r2SCAN run on intermetallic Hf4ZrSc3Al12 (P1) finished: theoretical density = 5.695 g/cm³, ⟨dNN⟩ = 2.727 Å, unit-cell edge length a = 5.544 Å, cell parameter along the b axis = 7.468 Å, lattice parameter c = 9.579 Å, average nearest-neighbor distance around Zr (CN = 13) = 3.104 Å
PBEsol run on intermetallic Mn5Ga6 (Immm) finished: bulk modulus B0 = 128 GPa
PBEsol run on Y3InS (Cmcm), (100) surface, 5.8 Å film finished: surface energy σ = 1.25 J/m²
r2SCAN run on Mg8PdAu2 (Immm), (001) surface, 12.5 Å film finished: work function Φ = 3.87 eV
rVV10 run on TiP2O6F2 (P-3) (remark: without LO-TO splitting) finished: top zone-centre optical mode = 1082 cm^-1
HSE06 run on intermetallic BaIr2 (P4332), (0 0 1) surface, 10.0-Å-thick slab finished: work function Φ = 3.33 eV
r2SCAN run on ScCuSe2 (scandium copper selenide), film, in (110) orientation,, ≈11-Å-thick layer with the outermost Se substituted by Te, indices in the ordered crystal's lattice basis finished: computed energy gap = 0.97 eV
r²SCAN+rVV10 run on Mn5Si3-type Ti5Si3 finished: N(E) within ~0.4 eV of EF = 0.635 states/eV per atom
PBEsol run on Hg5Zn2Se7 (mercury zinc selenide) (P1), Se-site As (AsSe) (site 2 of 4), 1-in-14 replacement finished: computed E_LUMO − E_HOMO = 0.000 eV
PBEsol run on intermetallic TiCu2Al3 (Pm), neutral Ti antisite on the Al site (TiAl) (site 1 of 3), 24-site supercell finished: N(E) within ~0.4 eV of EF = 0.487 states/eV per atom
PBEsol run on Rb2TlFeO4 (rubidium thallium iron oxide) (I-4) (remark: not the ground state) finished: heat of formation = -1.22 eV/atom
r2SCAN run on intermetallic CrPd2Au6 (C2/m), (0 0 1) surface, 18.2-Å-thick slab (remark: not the ground state) finished: ⟨dNN⟩ = 2.807 Å, film thickness t from the outermost nuclear positions = 16.28 Å, shortest interatomic contact = 2.763 Å
bond-order (force field) run on Cd3Se2Te (Fdd2) finished: mean atomic volume = 29.6 Å3/atom
r2SCAN run on LaY3Po4 (Pm-3m) finished: mean atomic volume = 33.1 Å3/atom
PBEsol run on Pt2Zn4AlSi (P-6m2), (11-20) surface, 4.2 Å film finished: surface energy σ = 1.37 J/m²
PBEsol run on orthorhombic LaTiO3 (Pnma), (100) surface, 8.4 Å film (remark: doubtful: this method may have relaxed the cell to another structure than the given one) finished: surface energy σ = 1.26 J/m²